Relaxed structures from a DFT study of O on Se's site next to P on Se's site in WSe2 (P63/mmc); 2H polytype, at the measured lattice

They can include metastable forms, forms that only their symmetry keeps from distorting, and reference structures, such as a clean host or a free molecule. Many lattices were held, and may come from another functional. Learned potentials proposed many of the starting structures, and made any amorphous part.

A supercell with the defect (1 O, 1 P, 46 Se and 24 W atoms, net moment 1 μB), relaxed in r2SCAN:
72
Lattice="-9.846 5.6846 0 -9.846 -5.6846 0 3.282 0 12.96" pbc="T T T"
Se -4.922 0.942 1.549
Se -8.197 -4.738 1.557
Se -13.122 -1.897 1.556
Se -9.837 -1.895 1.556
Se -6.554 -1.894 1.558
Se -3.283 -1.893 1.556
Se -14.763 0.947 1.556
Se -11.482 0.946 1.557
Se -8.191 0.948 1.551
Se -1.636 0.945 1.557
Se -9.84 3.788 1.554
Se -6.556 3.778 1.551
W -9.836 -3.79 3.221
W -6.555 -3.79 3.223
W -14.763 -0.95 3.22
W -1.635 -0.95 3.22
W -11.478 -0.949 3.222
W -8.194 -0.947 3.221
W -4.917 -0.946 3.226
W -13.12 1.894 3.221
W -9.835 1.891 3.218
W -6.553 1.891 3.222
W -3.279 1.891 3.219
W -8.193 4.734 3.218
Se -8.198 -4.741 4.889
Se -13.122 -1.897 4.887
Se -9.838 -1.896 4.889
Se -6.559 -1.897 4.892
Se -3.278 -1.899 4.887
Se -14.762 0.944 4.889
Se -11.479 0.945 4.889
Se -8.198 0.945 4.89
Se -4.916 0.947 4.893
Se -1.634 0.947 4.883
Se -9.835 3.786 4.883
Se -6.557 3.786 4.889
Se -1.65 -0.956 7.894
Se -3.27 1.895 8.045
Se -9.87 -3.787 8.092
Se -6.568 -3.788 8.095
Se -14.783 -0.951 8.105
Se -4.911 -0.963 8.082
Se -11.482 -0.949 8.094
Se -8.199 -0.944 8.103
Se -13.136 1.902 8.079
Se -9.838 1.907 8.083
Se -6.568 1.903 8.091
Se -8.223 4.73 8.083
W -8.224 -4.737 9.747
W -3.189 -1.849 9.689
W -1.676 0.841 9.703
W -11.49 0.957 9.742
W -4.892 0.955 9.74
W -9.95 3.841 9.692
W -13.126 -1.929 9.76
W -9.85 -1.898 9.763
W -6.549 -1.895 9.759
W -14.772 0.957 9.758
W -8.206 0.959 9.758
W -6.595 3.791 9.762
O -1.645 -0.949 10.728
P -3.242 1.842 11.242
Se -9.91 -3.844 11.396
Se -6.572 -3.791 11.418
Se -14.769 -0.955 11.412
Se -11.492 -0.949 11.415
Se -8.195 -0.944 11.422
Se -4.832 -0.942 11.395
Se -6.544 1.892 11.415
Se -13.098 1.956 11.395
Se -9.877 1.962 11.393
Se -8.295 4.736 11.396

A supercell with the defect (1 O, 1 P, 46 Se and 24 W atoms, net moment 1 μB), relaxed in HSE06:
72
Lattice="-9.846 5.6846 0 -9.846 -5.6846 0 3.282 0 12.96" pbc="T T T"
Se -8.195 -4.739 1.568
Se -13.121 -1.899 1.567
Se -9.836 -1.897 1.568
Se -6.553 -1.896 1.569
Se -3.281 -1.895 1.569
Se -14.761 0.946 1.568
Se -11.481 0.944 1.567
Se -8.189 0.946 1.564
Se -4.921 0.942 1.562
Se -1.636 0.943 1.567
Se -9.838 3.787 1.566
Se -6.556 3.779 1.562
W -9.837 -3.792 3.219
W -6.554 -3.791 3.222
W -14.762 -0.951 3.218
W -11.478 -0.951 3.22
W -1.634 -0.951 3.22
W -8.194 -0.949 3.22
W -4.916 -0.947 3.225
W -13.119 1.893 3.221
W -9.835 1.89 3.217
W -6.553 1.891 3.222
W -3.277 1.891 3.219
W -8.193 4.733 3.217
Se -8.197 -4.741 4.874
Se -13.121 -1.898 4.873
Se -9.837 -1.898 4.875
Se -6.558 -1.898 4.879
Se -3.277 -1.9 4.875
Se -14.761 0.942 4.875
Se -11.477 0.943 4.874
Se -8.197 0.944 4.876
Se -4.915 0.946 4.879
Se -1.633 0.946 4.871
Se -9.835 3.784 4.87
Se -6.556 3.787 4.876
Se -1.652 -0.957 7.91
Se -9.872 -3.788 8.107
Se -6.57 -3.787 8.107
Se -14.786 -0.95 8.117
Se -4.908 -0.963 8.095
Se -11.482 -0.948 8.105
Se -8.198 -0.942 8.116
Se -13.137 1.904 8.093
Se -9.84 1.909 8.097
Se -6.57 1.907 8.101
Se -3.269 1.893 8.062
Se -8.228 4.732 8.097
W -8.224 -4.735 9.749
W -3.189 -1.848 9.693
W -1.673 0.836 9.707
W -11.491 0.956 9.743
W -4.898 0.955 9.739
W -9.951 3.842 9.696
W -13.127 -1.922 9.758
W -9.85 -1.896 9.763
W -6.548 -1.895 9.759
W -14.774 0.959 9.758
W -8.204 0.962 9.758
W -6.597 3.792 9.762
O -1.645 -0.95 10.721
P -3.245 1.847 11.223
Se -9.906 -3.838 11.384
Se -6.572 -3.789 11.408
Se -14.772 -0.952 11.4
Se -11.491 -0.947 11.404
Se -8.194 -0.941 11.409
Se -4.836 -0.942 11.384
Se -6.546 1.895 11.405
Se -13.101 1.954 11.384
Se -9.876 1.959 11.381
Se -8.294 4.737 11.386

A supercell with the defect (1 O, 1 P, 46 Se and 24 W atoms, net moment 1 μB), relaxed in PBEsol:
72
Lattice="-9.846 5.6846 0 -9.846 -5.6846 0 3.282 0 12.96" pbc="T T T"
Se -8.195 -4.738 1.547
Se -13.121 -1.899 1.547
Se -9.835 -1.897 1.547
Se -14.761 0.946 1.547
Se -11.48 0.944 1.547
Se -8.186 0.947 1.54
Se -4.92 0.944 1.544
Se -1.635 0.943 1.549
Se -9.838 3.787 1.546
Se -6.554 3.777 1.541
Se -6.553 -1.896 1.552
Se -3.279 -1.894 1.552
W -9.835 -3.792 3.215
W -6.552 -3.791 3.218
W -14.761 -0.951 3.213
W -11.476 -0.951 3.216
W -1.631 -0.951 3.217
W -8.193 -0.947 3.216
W -4.914 -0.946 3.222
W -13.117 1.892 3.217
W -9.832 1.89 3.212
W -6.551 1.891 3.218
W -3.275 1.891 3.215
W -8.19 4.734 3.212
Se -8.197 -4.742 4.886
Se -13.12 -1.897 4.885
Se -9.836 -1.897 4.887
Se -6.557 -1.898 4.891
Se -3.275 -1.901 4.888
Se -14.759 0.943 4.887
Se -11.475 0.943 4.886
Se -8.196 0.945 4.888
Se -4.914 0.947 4.893
Se -1.632 0.946 4.884
Se -9.832 3.784 4.882
Se -6.555 3.787 4.887
Se -1.653 -0.955 7.893
Se -3.272 1.896 8.049
Se -9.873 -3.788 8.093
Se -6.57 -3.787 8.096
Se -14.784 -0.952 8.105
Se -4.913 -0.96 8.084
Se -11.485 -0.948 8.094
Se -8.203 -0.943 8.103
Se -13.139 1.905 8.081
Se -9.84 1.909 8.086
Se -6.569 1.903 8.093
Se -8.225 4.729 8.085
W -3.192 -1.846 9.696
W -1.677 0.842 9.708
W -11.493 0.957 9.747
W -4.896 0.956 9.746
W -9.953 3.842 9.7
W -8.225 -4.736 9.751
W -13.128 -1.926 9.764
W -9.852 -1.896 9.767
W -6.553 -1.894 9.763
W -14.775 0.956 9.762
W -8.208 0.959 9.763
W -6.593 3.791 9.767
O -1.648 -0.947 10.73
P -3.244 1.847 11.26
Se -9.912 -3.839 11.402
Se -6.574 -3.79 11.426
Se -14.769 -0.954 11.421
Se -11.495 -0.949 11.423
Se -8.198 -0.943 11.43
Se -4.841 -0.941 11.403
Se -6.545 1.893 11.424
Se -13.106 1.954 11.401
Se -9.876 1.959 11.4
Se -8.291 4.736 11.403

A supercell with the defect (1 O, 1 P, 46 Se and 24 W atoms, net moment 1 μB), relaxed in RPBE:
72
Lattice="-9.846 5.6846 0 -9.846 -5.6846 0 3.282 0 12.96" pbc="T T T"
Se -8.191 -4.741 1.528
Se -13.117 -1.901 1.528
Se -9.834 -1.898 1.529
Se -6.548 -1.896 1.528
Se -3.279 -1.895 1.528
Se -14.759 0.944 1.529
Se -11.477 0.943 1.528
Se -8.183 0.945 1.521
Se -4.92 0.939 1.52
Se -1.632 0.942 1.529
Se -9.836 3.785 1.528
Se -6.551 3.773 1.52
W -9.832 -3.793 3.216
W -6.55 -3.792 3.219
W -14.758 -0.954 3.215
W -11.474 -0.952 3.218
W -1.631 -0.953 3.217
W -8.189 -0.949 3.216
W -4.912 -0.948 3.222
W -13.115 1.892 3.217
W -9.83 1.888 3.213
W -6.548 1.888 3.218
W -3.275 1.888 3.215
W -8.187 4.732 3.213
Se -8.194 -4.744 4.908
Se -13.119 -1.901 4.907
Se -9.834 -1.899 4.908
Se -6.555 -1.899 4.912
Se -3.275 -1.902 4.908
Se -14.758 0.941 4.908
Se -11.474 0.943 4.909
Se -8.194 0.942 4.91
Se -4.912 0.944 4.914
Se -1.63 0.946 4.904
Se -9.832 3.784 4.902
Se -6.552 3.784 4.909
Se -1.654 -0.953 7.885
Se -3.275 1.898 8.028
Se -9.874 -3.786 8.072
Se -6.573 -3.786 8.075
Se -4.918 -0.96 8.062
Se -14.786 -0.948 8.081
Se -11.487 -0.947 8.072
Se -8.204 -0.942 8.082
Se -13.14 1.905 8.06
Se -9.843 1.909 8.065
Se -6.571 1.905 8.069
Se -8.226 4.732 8.065
W -3.2 -1.847 9.698
W -1.68 0.849 9.711
W -11.495 0.958 9.746
W -4.898 0.957 9.744
W -9.95 3.84 9.702
W -8.227 -4.734 9.752
W -13.132 -1.924 9.762
W -9.854 -1.895 9.765
W -6.554 -1.892 9.763
W -14.777 0.958 9.761
W -8.21 0.961 9.762
W -6.595 3.793 9.765
O -1.65 -0.945 10.764
P -3.249 1.851 11.272
Se -9.915 -3.837 11.423
Se -6.576 -3.788 11.445
Se -14.772 -0.953 11.44
Se -11.498 -0.948 11.44
Se -8.2 -0.941 11.448
Se -4.842 -0.938 11.424
Se -6.545 1.896 11.441
Se -13.107 1.955 11.422
Se -9.878 1.959 11.421
Se -8.291 4.737 11.424
